First-principles data

[SevenNet-0 (machine-learned potential)] Mg2ScPO2 in I4/mmm, no. 139: softest optical mode frequency at q = 0 (negative if unstable) = -40.28 1/cm
[PBE] PtNi3GeSi3 in Pm, +2.4% biaxial strain in the (001) plane: d_max from Si to its first coordination shell = 2.799 Å, strain perpendicular to the (001) plane = -2.548 %
[PBEsol] LiSb2 in Cmcm, no. 63: atomic volume = 23.6 A^3/atom
[PBE] YSc2InN4 in R3m: average electron effective mass = 0.42 mₑ